DFT results

Calculations on the reaction Zn* + 2 CF3COOH(g) → Zn vacancy holding 2 H + Zn(CF3COO)2(g) at a top Zn atom (originally bonded to 3 O) on clean (10-10) facet of wurtzite-structure ZnO (1.34 nm² supercell) with r²SCAN+rVV10 (remark: this method missed its lab check on which materials etch) yield an overall reaction energy per atom removed of -0.28 eV. Calculations on an O atom (bonded to 4 In; 2.47 Å from the defect) at an O vacancy holding two H (charge 0; as two H on metals; the missing O was bonded to 3 In and 1 Zn; nearest metals Zn at 1.9 Å, In at 2.1 Å, In at 2.2 Å, In at 2.7 Å and Zn at 3.2 Å) in amorphous indium zinc oxide with an atomic In:Zn ratio of 1:1 with r²SCAN (remark: not checked against measurements; a learned potential made the glass; with the core hole its sign may differ) yield an initial-state O 1s binding-energy shift (relative to its element's mean in the defect-free film) of 0.19 eV and an initial-state O 1s binding-energy shift (relative to the same atom without the defect) of -0.15 eV. Calculations on one Kr atom in amorphous SiOCN (hydrogen content 11 at.%, cell composition Si40O40N18C10H14) (site: bottleneck of one cell, ring atoms: 8 Si, 1 C, 2 N, 5 O, center to nearest atom of undisturbed glass: 2.12 Å, closest contact: Kr–H 2.40 Å) with transition-state theory on r²SCAN+rVV10 (remark: not checked against measurements; the glass is a bond-switching model; may hold only below about 10^4 Pa; uncertain by an order of magnitude or more; a real film may be far more permeable) yield a log10 of the permeability in mol/(m s Pa) (that cell's, dilute gas, 25 °C) of -28.6. With CCSD(T)//ωB97X-D3(BJ), we obtain for the gas-phase ion-pair formation e⁻ + AsH(OMe) → AsH⁻ + OCH3⁺ (rearranged) + e⁻ (remark: not checked against measurements) a thermochemical threshold energy at 0 K of 8.91 eV. Calculations on HfBr4 adsorbate on a clean TiN(100) substrate (not dissociated, surface concentration 0.86E14 cm-2) with r²SCAN+rVV10 yield a net Bader charge on the adsorbate of -0.54 e and a work function change on adsorption of 1.00 eV. Calculations on a Zn atom (neighbours O at 1.98, 2.01, 2.08 and 2.14 Å; nearest metal Ga at 2.91 Å; 2.14 Å from the defect) at an O vacancy (charge +1; the missing O was bonded to 2 Ga and 1 Zn; nearest metals Ga at 1.8 Å, Zn at 2.1 Å, Ga at 2.6 Å, Zn at 3.2 Å and Ga at 3.5 Å) in amorphous gallium zinc oxide with an atomic Ga:Zn ratio of 1:1 with LAK on r²SCAN geometries (remark: not checked against measurements; a learned potential made the glass; the isotropic part lacks core polarization; this form is never the stable one in HSE06) yield an isotropic ⁶⁷Zn hyperfine coupling of 42.3 MHz, a principal ⁶⁷Zn hyperfine value (smallest in size) of 37.4 MHz, a principal ⁶⁷Zn hyperfine value (middle in size) of 39.5 MHz and a principal ⁶⁷Zn hyperfine value (largest in size) of 50.1 MHz. Calculations on Nb1 P1 Rh1 [Pnma] (r2SCAN-optimized geometry with lattice parameters b < a < c) with r²SCAN yield a ballistic conductance per area (across the (001) plane) of 0.433 ×10¹⁵ S/m², a ballistic conductance per area (across the (100) plane) of 0.445 ×10¹⁵ S/m², a ballistic conductance per area (across the (010) plane) of 0.515 ×10¹⁵ S/m², a ballistic conductance per area (across the (110) plane) of 0.493 ×10¹⁵ S/m², a ballistic conductance per area (across the (101) plane) of 0.436 ×10¹⁵ S/m² and a ballistic conductance per area (across the (011) plane) of 0.498 ×10¹⁵ S/m². Calculations on a carbon-on-oxygen substitution (CO) in α-aluminium oxide [R-3c] (charge -2, atom: O with 3 Al at 1.77 to 1.85 Å, 2.1 Å from the defect) with PBEsol ΔSCF on r²SCAN geometries (remark: such values missed their lab check) yield a core-level O 1s binding-energy shift (relative to the perfect crystal) of -1.70 eV. Calculations on a carbon–carbon defect pair (C_Si–C_i) in 4H-carborundum [P6_3mc] (4H polytype, charge +1, Cs symmetry, local vibrational mode: the highest of 7, shared by the defect's C and C) with HSE06 at r²SCAN's lattice yield a harmonic wavenumber of 1443 cm-1. Calculations on the reaction CO2* → CO* + O* on Rh(211) with harmonic transition-state theory on RPBE//rev-vdW-DF2 yield a log10 of the backward rate constant in s⁻¹ (300 °C, per site at unit coverages) of -2.2 and a log10 of the reaction probability per collision from the gas (300 °C) of -11.5. Calculations on gaseous Ga(CH2SiMe3)Cl2 (name: dichloro(trimethylsilylmethyl)gallium) with ωB97X-D3(BJ) yield a zero-point energy of 3.853 eV. Calculations on the reaction Ru(chd)(CO)2* → Ru(chd)(CO)* + CO* on Ru(10-11) (chd: 1,3-cyclohexadiene) with rev-vdW-DF2 (remark: this method puts whole depositions too far uphill) yield a reaction energy (each species adsorbed separately) of -0.59 eV. With RPBE//rev-vdW-DF2, we obtain for the elementary step CH3CH(CH3)CH3* → CH3CH(CH2)CH3* + H* at the Al/Rh-terminated (110) surface of RhAl (remark: not checked against measurements) a reaction energy (each species adsorbed separately) of 0.62 eV. Calculations on the reaction SiI2OC(CH3)(CHC(CH3)(O))* → SiIOC(CH3)(CHC(CH3)(O))* + I* on Si-terminated CoSi2(111) with harmonic transition-state theory on rev-vdW-DF2 (remark: this method missed its lab check on barriers) yield a log10 of the forward rate constant in s⁻¹ (200 °C) of 11.9, a log10 of the forward rate constant in s⁻¹ (300 °C) of 12.0, a log10 of the forward rate constant in s⁻¹ (400 °C) of 12.0 and a log10 of the backward rate constant in s⁻¹ (300 °C, per site at unit coverages) of 9.4. With GGA-PBEsol, we obtain for a random distribution of Al on the Cu sublattice of Al1 Cu3 [Pmmn] (c = 6.2/100 per lattice site, or 8% relative to Cu sites only) a density of states at the Fermi level of 0.26 states/(eV atom). Calculations on an O atom (in ClMoO2; bonded to Mo) of the adsorbed product of the step O-H* + MoO2Cl2 → O-MoO2Cl* + HCl on hydroxylated hexagonal La2O3(0001) (10.0 OH/nm²) (0.83 nm⁻² coverage) with r²SCAN ΔSCF on r²SCAN+rVV10 geometries (remark: its lab check passed, but had no case like this; one of several forms of this termination; the surface is metastable, as it has a lower form; the substrate's O line converged slowly; the product may have lower forms; a little less sure, as it converged slowly) yield a core-level O 1s binding-energy shift (relative to the substrate's own line) of 2.43 eV and a final-state (screening) part of the O 1s shift (relative to the substrate's own line) of 0.15 eV.